We ran ωB97X-D3(BJ) on the gas-phase protolysis Ti(N(CH3)2)3Cp + CH3OH → Ti(N(CH3)2)2(CH3O)Cp + HN(CH3)2 and found that its Ti–N bond distance (reacting bond, first reactant) is 1.91 Å, its Ti-N Mayer BO (reacting bond, reactant 1) is 1.00, its Hirshfeld atomic charge on titanium in reactant 1 is 0.44 e, its bond distance d(H–O) (reactant 2, reacting bond) is 0.96 Å and its H–O Mayer bond order in the second reactant (reacting bond) is 0.98.
We ran ωB97X-D3(BJ) on the transition state of the gas-phase protolysis Ti(N(CH3)2)4 + (CH3)2NNH2 → Ti(CH3N(CH3)NH)(N(CH3)2)3 + HN(CH3)2 (on the singlet surface) and found that its bond-breaking Ti···N distance is 2.19 Å, its MBO of the breaking Ti–N bond is 0.51, its bond-breaking H···N distance is 1.22 Å, its MBO of the breaking H–N bond is 0.54, its Ti···N separation in the nascent bond is 2.23 Å and its MBO of the forming Ti–N bond is 0.64.
When the homogeneous gas-phase protolytic reaction between Ti(NH2)Br3 and NH3 producing Ti(NH2)2Br2 and HBr is calculated with ωB97X-D3(BJ), the length of the new titanium–nitrogen bond in the first reaction product is 1.85 Å, the Mayer bond order (MBO) of the newly formed Ti–N bond in the first product is 1.28, the q_Hirshfeld(Ti) in product 1 is 0.46 e, the d(H–Br) of the new bond in the second product is 1.42 Å and the Mayer's bond order for the new hydrogen-bromine bond in the second-listed product is 0.99.